DFT results

Compound & Symmetry & Case & Functional & Remark & Result \\
\hline
Ta & Im-3m & Ga migration by the vacancy mechanism, on Ta's site, paired with a vacancy of Ta & r2SCAN & this method missed its lab check on differences between solutes & intrinsic diffusion activation energy (equilibrium vacancies) 3.67 eV; E_a for diffusion at constant c_v 0.50 eV \\
the reaction Mo(C6H6)2* → Mo(C6H6)* + C6H6* on Mo(321) precovered with 6.6 CO per nm² & - & 1.67 nm² cell & harmonic transition-state theory on rev-vdW-DF2 & this method missed its lab check on clean surfaces' barriers; the saddle has no imaginary mode on a rigid slab; a lower path may have been missed; may be too fast, as any rise to the separated fragments isn't counted & log10 of the reactive sticking coefficient at 300 °C, neglecting site blocking by the layer 0.0 \\
first transition state for oxidising the Cd-Se bond of the cluster Cd(OH)(H2O)2-SeH (modelling CdSe) with H2O2 in water & - & 3 further explicit waters, etchant at 1 mol/L, multistep oxidation; at this point: Cd-O forms and 2 H transfers & ωB97M-V/SMD//B3LYP-D4 & - & Wiberg bond order between the central Cd and the leaving Se 0.41; IAO net charge q(Cd) of the central atom 1.46 e; IAO-derived partial atomic charge on the Se being displaced -0.71 e; Cd-O Wiberg bond order (forming bond) 0.04 \\
isolated Cu adatom on one Ru layer pseudomorphic with Pt(111) & - & - & PBEsol & the same calculation in r2SCAN+rVV10 missed its lab check on metal adatoms; the added element's arrangement is assumed & adatom adsorption energy E_ads (gas-phase atom as zero, negative if bound) -3.960 eV \\
isolated slab with 6 metal-atom layers built from bulk ferroelectric Pca21 Hf0.5Zr0.5O2 in the (100) orientation & - & polar axis c, Hf and Zr in alternate planes, 1×2 cell, bare, doped with 2 Sc for Hf and 1 O vacancy per 51 Å² cell, dopants in the outermost cation layer at the face with the lower vacuum level before doping & r²SCAN+rVV10 & this method missed its lab check; the doped film is only metastable with the dopants in the middle; includes a rearrangement of a face with the dopants in the middle & E_seg, energy with the dopants at the segregated site minus that with them at the film center -0.655 eV per Sc \\
bare Co(0001) & - & C atom (bonded to O and Co, and to 3 Co of the surface; one of 2 alike) of intact adsorbed CoCp(CO)2, coverage 1.19 per nm² & r²SCAN+rVV10 & - & bond length d(C-O) 1.23 Å; bond length d(C-Co) 1.86 Å; min. C-Co bond length (to surface) 2.02 Å; length of the longest bond from carbon to surface cobalt 2.04 Å; height relative to the topmost heavy atom of the surface before adsorption 1.6 Å \\
V_O near the HfSiO4/Si(001) interface & - & 2.7 Å into the amorphous HfSiO4 from interface 1, the upper (001) face of Si against HfSiO4, at a site bonded to 2 Hf + 1 Si & HSE06 & one site in one model; one charge is only metastable; includes a wider rearrangement of the stack; not converged with the cell's size; a lower structure may be missing; this method missed its lab check & defect level (+2/+1) above E_V of silicon 1.14 eV; distance of the (+2/+1) trap level below E_C of Si -0.01 eV; +2/+1 trap level above the valence band edge of amorphous HfSiO4 3.96 eV; trap depth below the conduction band of amorphous HfSiO4, +2/+1 transition 1.94 eV \\
amorphous In-Ga-Zn-O (In:Ga:Zn = 1:2:1) & - & In atom (bonded to 5 O; 3.31 Å from the defect) at interstitial H (charge +1; as a hydroxyl; nearest metals Ga at 2.4 Å, Ga at 2.8 Å, Ga at 2.8 Å, Zn at 2.8 Å and Ga at 2.9 Å) & r2SCAN & such values missed their lab check, which had only other elements; a learned potential made the glass; includes a lasting rearrangement of the glass & ¹¹⁵In quadrupole coupling C_Q (eQV_zz/h) -107 MHz; quadrupolar asymmetry parameter η_Q 0.39 \\
reaction Ru(C2H5)Cp(CO)2* → Ru(C2H5)Cp(CO)* + CO* on Ru(0001) precovered with 10.1 O per nm² & - & 1.59 nm² cell & rev-vdW-DF2 & - & d(Ru–C) at the transition state for the bond being cleaved 2.61 Å; imaginary frequency of the transition state (magnitude, rigid slab) 125 cm⁻¹; net atomic Bader charges summed over the adsorbate in the transition state -0.16 e; ZPE correction to the forward barrier -0.02 eV \\
β-Ga2O3 & - & missing gallium atom paired with substitutional titanium on the gallium site, charge +1, spin 1/2, on the Ga site with 4 O at a mean 1.84 Å and the Ga site with 4 O at a mean 1.84 Å, about C2 symmetry, nucleus: O with 4 Ga at 1.88 to 2.09 Å, 2.79 Å from the atom with the most spin, mean of 2 alike & HSE06 & the ground state is unsure; may be spin-contaminated & a_iso(¹⁷O) -2.90 MHz; ¹⁷O anisotropic hfi parameter (A∥ − a)/2 -3.80 MHz; ¹⁷O C_Q -2.33 MHz; electric field gradient asymmetry parameter 0.35; spin density integrated over the atom's Voronoi cell 0.019 electrons; integrated s spin density inside the atomic PAW sphere 0.001 electrons \\
C-type Y2O3 & - & substitutional iron on the yttrium site, charge 0, spin 5/2, on the Y site with 6 O at a mean 2.28 Å, about S6 symmetry, nucleus: Y with 6 O at 2.24 to 2.34 Å, 3.97 Å from the atom with the most spin, mean of 6 alike & PBEsol on HSE06 geometries & - & spin density integrated over the atom's Voronoi cell 0.005 electrons \\
Cl substituting for Si at the coincidence interface of B20 CoSi(001) with TiN(001) & - & substituting for Si 0.9 Å from the interface plane, one solute atom per 0.77 nm², matched at 4:9 surface cells, rotated by 0°, TiN strained by -2.4% and -2.4% & r2SCAN & not checked against measurements; an idealized interface, with no sites tried inside the TiN; r2SCAN probably overstates its magnetism; the host has moments that may be an artifact; the interface was relaxed in a higher electronic state; the solute relaxes over 1 Å off that site & segregation energy relative to a substitutional site in bulk CoSi (negative = favorable segregation) -2.93 eV \\
AlN(11-20), otherwise clean & - & reaction C2H5* + H* → C2H6(g) (recombinative desorption) at two bonded surface atoms (Al-C2H5 and N-H), 1.07 nm² cell & r²SCAN+rVV10 & its k-points omit Γ, so the gap may be too wide & position of the slab's highest filled level on the vacuum scale prior to the reaction step -5.60 eV; E_LUMO of the slab vs. vacuum (before the step) -2.32 eV; energy of the slab's highest occupied state with respect to vacuum after reaction and desorption of any gaseous byproduct -6.06 eV \\
cleavage of the Si–N bond of the silicon nitride cluster model Si(OH)3-NHSiH3 by HF in aqueous solution & - & 4 further explicit waters, etchant at 1 mol/L, associative path & ωB97M-V/C-PCM//B3LYP-D4 & this method missed its lab check; the change with temperature is unreliable; ωB97M-V's Si-N barriers are far below those from measured etch rates & per-bond log10 TST rate (rate in s⁻¹) for 1 M etchant at T = 80 °C 3.3 \\
θ-TaN(0001), with a full layer of NH in the places of the next N & - & C atom (in C3H9Si; bonded to 3 H and Si; one of 3 alike) of the adsorbed product of the step N-H* + SiMe3(NMe2) → N-SiMe3* + HNMe2, coverage 1.12 per nm² & RPBE ΔSCF on r²SCAN+rVV10 geometries & its lab check passed, but had no case like this; an idealized termination; the program warned about the relaxation's electronic state; the slab is probably too thin, so it may be 0.4 eV off; the product may have lower forms; the hole is probably overscreened in this small cell & C 1s BE (vs. E_F, one-point calibration to experiment) 284.62 eV \\
cubic diamond (C) & - & substitutional chromium dopant, charge 0, spin 1, about Td symmetry & PBEsol on HSE06 geometries & - & total spin population on the C atoms 0.20 electrons; total spin population on the Cr atoms 1.80 electrons \\
bare Re(0001) surface & - & ordered monolayer of the thiol C8H18S (R-SH → RS* + ½ H2, R = octyl), 3.81 molecules per nm², 1 per cell & optB88-vdW on rev-vdW-DF2 geometries & this kind of calculation missed its lab check; such changes were mostly too negative; noisy by about 0.05 eV & WF shift vs. uncoated substrate -1.61 eV \\
C on O's site with added H near the interface of amorphous Al2O3 on β-Ga2O3(-201) & - & 3.4 Å into the β-Ga2O3 from interface 1 & HISS & one site in one model; includes a wider rearrangement of the stack; the same calculation in HSE06 missed its lab check & charge transition level (CTL) +3/+1 with the β-Ga2O3 VBM set to zero 3.15 eV \\
aqueous Si(OH)F2-OSiH3 + HF reaction (Si–O cleavage, SiO2 cluster model) & - & 1 further explicit water, etchant at 1 mol/L, associative path & PBE0-D3(BJ)/SMD//B3LYP-D4 & this method missed its lab check; the change with temperature is unreliable & per-bond log10 TST rate (rate in s⁻¹) for 1 M etchant at T = 80 °C 3.7 \\
interstitial O near the interface of amorphous ZrO2 on amorphous SiO2 & - & 0.6 Å into the amorphous ZrO2 from interface 1, bonded to 2 O at charge +2, bonded to 2 Si + 1 Zr at charge -2 & HSE06 & one site in one model; the defect moves or rebonds away from this site; this method missed its lab check & isotropic O-17 hyperfine coupling constant of the atom with the largest spin density, charge state +1 -47.8 MHz \\
interstitial Ir in amorphous AlN & - & charge +3, mean over cells' lowest sites & r2SCAN & a learned potential made the glass; charge or spin leaves the guest in some cells & QTAIM charge of Ir 0.38 e; total magnetisation 0.7 Bohr magnetons \\
monoclinic (P21/c) Hf0.75Zr0.25O2 with Ti on 6.25% of the cation sites & - & stress-free, one quasi-random Hf23Zr7Ti2O64 cell & LDA & not checked against measurements & shortest pseudocubic lattice parameter 5.042 Å; intermediate pseudocubic lattice constant 5.130 Å; max(a_pc, b_pc, c_pc) 5.214 Å \\
reaction Al(N(CH3)2)3* → Al(N(CH3)2)2* + N(CH3)2* on Al-terminated θ-CuAl2(001) precovered with 2.2 hfac per nm² & - & 1.83 nm² cell, hfac: hexafluoroacetylacetonate & rev-vdW-DF2 & this method missed its lab check on clean surfaces' barriers; the layer has a lower arrangement that the search missed; the surface itself rearranges; the layer rearranges into a higher form than its reference, and a lower one may exist; the search may have missed a lower arrangement of the layer & E_a,app (from the gas-phase reactant) 0.32 eV \\
dissociative step O2* → 2 O* on the Ir(211) slab precovered to 1.6 MeCp nm⁻² & - & 1.82 nm² cell & harmonic transition-state theory on r²SCAN+rVV10//rev-vdW-DF2 & the same calculation in rev-vdW-DF2 missed its lab check on clean surfaces' barriers; an adsorbed state may be short-lived; no saddle was found on the path & base-10 logarithm of the forward reaction rate constant in s⁻¹ at 200 °C 12.9; base-10 logarithm of the forward reaction rate constant in s⁻¹ at 300 °C 13.0; base-10 logarithm of the forward reaction rate constant in s⁻¹ at 400 °C 13.1 \\